Task: estimate the r²SCAN result for TlBaVO4 in Pnma.
Answer: avg. Bader charge (Tl) 0.76 e, avg. Bader charge (Ba) 1.65 e, avg. Bader charge (V) 2.21 e and avg. Bader charge (O) -1.15 e

Q: What does r2SCAN+U give for Fe₆O₇F₅ in C2?
A: The bulk modulus B0 is 131 GPa.

Task: estimate the r²SCAN result for PdAu₃ in I4/mmm.
Answer: calculated VBM–CBM gap 0.00 eV

Task: estimate the r²SCAN result for B1 indium(III) nitride.
Answer: K/G 1.69, speed of sound (longitudinal) 6.26 km s⁻¹, transverse speed of sound 3.59 km s⁻¹, average acoustic velocity 3.99 km s⁻¹, ΘD 511 K and κph,min 1.4 W/m-K
In experiments on InN (P63mc), the Debye temperature is 674 K (300 K).

Q: What does r2SCAN+rVV10 give for C15H10Cl2O2 in P-1?
A: The avg. Bader charge (C) is 0.11 e, the avg. Bader charge (H) is 0.13 e, the avg. Bader charge (O) is -1.23 e and the avg. Bader charge (Cl) is -0.23 e.

Q: What does r2SCAN+U give for BaTi₈O₁₆ in I4̄?
A: The elastic shear modulus is 38.5 GPa, the E is 106 GPa, the negative ratio of transverse to axial strain is 0.37, the theoretical density is 4.20 g/cm^3, the incompressibility K is 139 GPa and the universal anisotropy index A^U is 12.

Task: estimate the r2SCAN+rVV10 shifted to the HSE06 gap result for Cs₂NaGdAt₆ in Fm3̄m.
Answer: zero-frequency electronic refractive index 1.95, high-frequency dielectric constant ε∞ 3.79, refractive index at a wavelength of 589 nm 2.01, Abbe number 19, threshold energy for direct absorption of 1 per micrometer 3.53 eV and calculated E_onset − Eg 0.08 eV

Task: estimate the r²SCAN result for Cs₃Sb₂(NO₃)₃F₆ in C2/c.
Answer: elastic constant C46 1.9 GPa